TaRuN2 (P-3m1) by GGA-PBE → formation energy from the elements -0.24 eV per atom